DFT results

At the DFT-r2SCAN level, orthorhombic CaMoN4Sr2 (Pmn21, #31) shows a formation energy of -1.09 eV/atom.
At the DFT-r2SCAN level, orthorhombic Li2NpO4 (Imma, #74) shows a formation energy of -2.74 eV/atom. Measurements on Li2NpO4 (phase not stated) find a formation enthalpy of -1828.2 kJ/mol, or -2.7069 eV/atom (298.15 K).
At the r²SCAN+rVV10 level, monoclinic ClI7Sc3 (Cm, #8) shows a formation energy of -1.51 eV/atom.
According to r²SCAN+U, monoclinic NiO8P2Te (P21/m, #11) has a formation energy of -1.92 eV/atom.
At the r²SCAN+rVV10 level, monoclinic ordered Rb1.5K0.5O (C2/m, #12) shows a formation energy of -1.14 eV/atom.
According to r²SCAN+U, orthorhombic CoGeO4Zn (Cmcm, #63) has a formation energy of -1.67 eV/atom.
At the DFT-r2SCAN level, monoclinic CoIr3Ru2 (P21/m, #11) shows a formation energy of 0.03 eV/atom.
At the DFT-r2SCAN level, Co6Ga5Ge (Cmmm) shows a formation energy of -0.15 eV/atom.
According to r²SCAN+rVV10, Cs2Pb2Te2Se (C2/m) has a formation energy of -0.84 eV/atom.
At the DFT-r2SCAN level, Sc4InSbN2 (P-6m2) shows a formation energy of -1.37 eV/atom.
At the DFT-r2SCAN level, rhombohedral Co2CuIrSc4 (R-3m, #166) shows a formation energy of -0.51 eV/atom.
At the r²SCAN+U level, monoclinic Fe2LiMn2O16P4 (Pm, #6) shows a formation energy of -2.30 eV/atom.
At the r²SCAN+rVV10 level, monoclinic Na2PuSe6Zr2 (C2/m, #12) shows a formation energy of -1.62 eV/atom.
At the r²SCAN+rVV10 level, triclinic C12H20N4O12P4 (P-1, #2) shows a formation energy of -0.82 eV/atom.
According to DFT-r2SCAN, monoclinic Ag3Cl6Rh (P21/c, #14) has a formation energy of -0.72 eV/atom.
According to DFT-r2SCAN, orthorhombic Ga3Mg3Zr2 (Pmmm, #47) has a formation energy of -0.41 eV/atom.
At the DFT-r2SCAN level, Sc3Pd2In4 (P-6) shows a formation energy of -0.72 eV/atom.
At the DFT-r2SCAN level, tetragonal Mg3Zn4Zr (P4/mmm, #123) shows a formation energy of -0.17 eV/atom.
According to r²SCAN+rVV10, triclinic HgSe3Si (P-1, #2) has a formation energy of -0.38 eV/atom.
At the DFT-r2SCAN level, RbKTeO3 (P321) shows a formation energy of -1.63 eV/atom.
At the r²SCAN+rVV10 level, Cd(CH4N2S)2(SCN)2 (P-1) shows a formation energy of -0.18 eV/atom.
According to DFT-r2SCAN, tetragonal Hf3RuZn2 (P4/mmm, #123) has a formation energy of -0.43 eV/atom.
At the DFT-r2SCAN level, La3In4Al2 (C2/m) shows a formation energy of -0.60 eV/atom.
According to DFT-r2SCAN, tetragonal RhSn8Sr2 (P4/mmm, #123) has a formation energy of -0.36 eV/atom.
At the DFT-r2SCAN level, monoclinic Al2CFe2Y2 (C2/m, #12) shows a formation energy of -0.33 eV/atom.
At the DFT-r2SCAN level, rhombohedral O12SeTl6 (R-3, #148) shows a formation energy of -0.75 eV/atom.
At the DFT-r2SCAN level, trigonal Er2O2Se (P-3m1, #164) shows a formation energy of -3.48 eV/atom.
According to r²SCAN+rVV10, triclinic C10H9FN2O4 (P-1, #2) has a formation energy of -0.27 eV/atom.
At the DFT-r2SCAN level, tetragonal Al4Mg4Y5 (I4/m, #87) shows a formation energy of -0.29 eV/atom.
According to DFT-r2SCAN, hexagonal CuSiSm (P63/mmc, #194) has a formation energy of -0.71 eV/atom.
According to DFT-r2SCAN, trigonal Al8Mg3Y (P3m1, #156) has a formation energy of -0.16 eV/atom.
At the DFT-r2SCAN level, hexagonal CuInMg2 (P63/mmc, #194) shows a formation energy of -0.09 eV/atom.